Compound; Symmetry; Functional; Atomic volume [Å³/atom]
Ga2InAgLa; Imm2; r²SCAN+SOC; 22
BiLaO4; C2/c; SevenNet-l3i5 (machine-learned potential); 15
kesterite Ag2ZnGeS4; I-4; vdW-DF2; 25
NiAgTe; F-43m; r²SCAN+rVV10; 19